Simulation summary

formula	system	functional	remark	hafnium 4f7/2 ionisation energy referred to the adsorbate-free surface's vacuum level after calibration against a single measured line [eV]
bare (0001) β-Si<sub>3</sub>N<sub>4</sub>	Hf atom (bonded to 9 N of the surface) of the adsorbed product of the step HfCl3* → HfCl2* + Cl* (earlier: HfCl4 dissociates at its bond to Cl), 0.67 nm⁻² coverage	r²SCAN ΔSCF on r²SCAN+rVV10 geometries	its lab check passed, but had no case like this; the surface is metastable, as it has a lower form; its calibration, in a metal, may not carry over; the product may have lower forms; less sure, as electrons probably drifted into a level that the hole pulls down; less sure for a transition metal in a compound	22.18
hydroxylated monoclinic HfO2(-111), with 2.3 terminal OH and 2.3 bridging OH per nm²	Hf atom (bonded to 4 N and C, and to 2 O of the surface) of intact adsorbed Hf(NEtMe)4, coverage 0.76 per nm²	PBEsol ΔSCF on r²SCAN+rVV10 geometries	its lab check passed, but had no case like this; its calibration, in a metal, may not carry over; less sure for a transition metal in a compound	20.56
ZrO<sub>2</sub>(-111) (monoclinic, clean surface)	Hf atom (in C9H24HfN3; bonded to 3 N, and to 3 O of the surface) of the adsorbed product of the step Hf(NEtMe)4 → Hf(NEtMe)3* + NEtMe*, 0.75 nm⁻² coverage	r²SCAN ΔSCF on r²SCAN+rVV10 geometries	its lab check passed, but had no case like this; its calibration, in a metal, may not carry over; the product may have lower forms; less sure for a transition metal in a compound	21.17
CH<sub>3</sub>-terminated amorphous SiO<sub>2</sub> (4.1 Si-CH<sub>3</sub> nm⁻²)	Hf atom (in Cl3Hf; bonded to 3 Cl, and to O of the surface) of reacted HfCl4 (split into Cl3Hf (on O) and Cl (on Si)), 0.69 nm⁻² coverage	r²SCAN ΔSCF on r²SCAN+rVV10 geometries	its lab check passed, but had no case like this; one small patch, and a learned potential made the glass; its calibration, in a metal, may not carry over; other products may be lower; less sure for a transition metal in a compound	22.76